Simulation summary

According to B2GP-PLYP-D3(BJ)//ωB97X-D3(BJ), the gas-phase dissociative ionization e⁻ + NbOBr → NbBr⁺ + O + 2 e⁻ (remark: not checked against measurements) has a thermochemical threshold at 0 K of 14.75 eV.